Computed values

With optB86b-vdW, we obtain for a nanosheet of CdI2-type HfS2 (1 layer) a hole effective mass (harmonic mean over directions) of 0.252 mₑ.
Calculations on ordered Al0.75In0.25As in P-43m, #215 with GGA-PBEsol yield a hole effective mass (harmonic mean over directions) of 0.210 mₑ.
Calculations on Ba2SnPbHf4O12 in Pmm2 with revPBE (remark: doubtful) yield a hole effective mass (harmonic mean over directions) of 2.346 mₑ.
Calculations on ordered In0.75Ga0.25Se in Pm, #6 with PBE+D3(BJ) (remark: doubtful: the gap is so narrow that the bands may be inverted) yield a hole effective mass (harmonic mean over directions) of 0.110 mₑ.
With rev-vdW-DF2, we obtain for W3MoS4TeSe3 in Pm a hole effective mass (harmonic mean over directions) of 0.942 mₑ and an alloy formation enthalpy from the Pm parent compounds W3MoS4Se4 and W3MoS4Te4 of 7.948 meV per atom.
With GGA-PBE, we obtain for ordered Cd0.8Hg0.2Te in Imm2, #44 a hole effective mass (harmonic mean over directions) of 0.108 mₑ.
With GGA-PBE, we obtain for ordered YTa0.5Nb0.5O4 in C2, #5 a hole effective mass (harmonic mean over directions) of 1.832 mₑ.
Calculations on Ba6SnSiO10 in I-42m with GGA-PBEsol (remark: doubtful) yield a hole effective mass (harmonic mean over directions) of 1.149 mₑ.
With GGA-PBEsol, we obtain for In2Ga3AsN4 in P1, #1 (remark: doubtful: the gap is so narrow that the bands may be inverted) a hole effective mass (harmonic mean over directions) of 0.077 mₑ.
With PBEsol+U, we obtain for ordered SrHf0.5Zr0.5O3 in P4/mbm, #127 (remark: doubtful) a hole effective mass (harmonic mean over directions) of 2.568 mₑ.
With LDA, we obtain for ordered GaTe0.5Se0.5 in P63mc, #186 a hole effective mass (harmonic mean over directions) of 0.154 mₑ.
With GGA-PBE, we obtain for ordered Si0.5Ge1.5N2O in P1, #1 (remark: doubtful) a hole effective mass (harmonic mean over directions) of 2.565 mₑ.
With GGA-PBE, we obtain for Al2AsSb in R3m a hole effective mass (harmonic mean over directions) of 0.179 mₑ, a G_VRH of 33.07 GPa, a VRH-averaged elastic modulus E of 82.93 GPa, a C11 of 104.7 GPa and a C12 of 33.30 GPa.
With PBE+D3(BJ), we obtain for WSSe in P-3m1, #164 a hole effective mass (harmonic mean over directions) of 0.748 mₑ.
With GGA-PBE, we obtain for YInGa2Al2N6 in Cm a hole effective mass (harmonic mean over directions) of 1.311 mₑ and an alloy formation enthalpy from the Cm parent compounds InGaAlN3 and YGaAlN3 of 6.239 meV per atom.
With LDA, we obtain for ordered Cd0.4Hg0.2Zn0.4S in R3m, #160 a hole effective mass (harmonic mean over directions) of 0.221 mₑ.
With PBE+D3(BJ), we obtain for In2AlGaO6 in Pm (remark: doubtful) a hole effective mass (harmonic mean over directions) of 1.997 mₑ.
Calculations on BaPbTiSnO6 in F-43m, #216 with PBE+U (remark: doubtful) yield a hole effective mass (harmonic mean over directions) of 1.657 mₑ.
With non-SCC DFTB+LJ (tight binding), we obtain for a nanosheet of 3R-MoS2 in R3m, #160 (1 layer) a hole effective mass (harmonic mean over directions) of 0.820 mₑ.
With GGA-PBEsol, we obtain for K3NaTe2O8 in P-3m1 (remark: doubtful) a hole effective mass (harmonic mean over directions) of 2.968 mₑ.
With PBEsol+D3(BJ), we obtain for KInTe2 in I4/mcm, #140 a hole effective mass (harmonic mean over directions) of 0.592 mₑ.
Calculations on ordered Cs2Sn0.5Ge0.5Cl6 in R-3m, #166 with LDA (remark: doubtful) yield a hole effective mass (harmonic mean over directions) of 2.349 mₑ.
With GGA-PBE, we obtain for ordered In0.6Al0.4P in Imm2, #44 a hole effective mass (harmonic mean over directions) of 0.419 mₑ.
Calculations on BaSr2TiSn2O9 in P-3m1, #164 with GGA-PBE (remark: doubtful) yield a hole effective mass (harmonic mean over directions) of 1.099 mₑ.